Formula  Symmetry  Functional  Result
Co3Si2  R-3m  PBEsol  density 6.713 g/cm³; mean distance to the nearest neighbour 2.302 Å; lattice constant a 4.822 Å; lattice constant c 17.17 Å; mean distance from the Si site to its first shell of neighbours 2.357 Å
NiSbO4  I41md  r2SCAN  density 6.445 g/cm³; mean distance to the nearest neighbour 1.935 Å; lattice constant a 6.474 Å; lattice constant c 6.010 Å; mean distance from the Sb site to its 4 nearest neighbours 1.975 Å